monoclinic Al2InN5Sc2 (space group C2/m) was studied in PET-OMat-S (machine-learned potential), where its formation energy equals -1.1 eV/atom. orthorhombic Al3N5Y2 (space group Immm) was studied in PBE (remark: doubtful: it includes the strain energy of another functional's geometry), where its formation energy equals -1.1 eV/atom.